Simulation summary

BeCdSn2P4 [I-4] was studied in RPBE, where its volume per atom equals 23.6 A^3/atom.
Neutral Al on the In site (site 1 of 3) in InAlSb₂ [P3m1] (36-atom cell, from the pure elements) was studied in PBEsol (remark: doubtful), where its defect formation energy equals -0.14 eV.
BeZn₂F₆ [C222] was studied in GLLB-SC, where its electron effective mass m* equals 0.84 m_e.
A (112̄0)-oriented slab of GaP (about 8 Å thick, with N for the outermost P) was studied in HSE06@PBE, where its calculated minimum vertical band gap equals 1.808 eV.